Calculated properties

When a chlorine-for-sulfur substitution in a sheet of silicon disulfide (1 in 24) is calculated with DFT-PBEsol (remark: doubtful), the substitution energy E_sub is 1.2 eV. When a boron-for-carbon substitution in 2H-silicon carbide (under +1.5% of biaxial strain in the (0001) plane, 1 in 18) is calculated with RPBE+D3 (remark: doubtful: it includes the strain energy of another functional's geometry), the substitution energy E_sub is 2.1 eV.